Computed values

According to r2SCAN meta-GGA, Y3Al (111) (Pm-3m) (thickness t = 5.4 Å) has a surface energy of 1.04 J/m².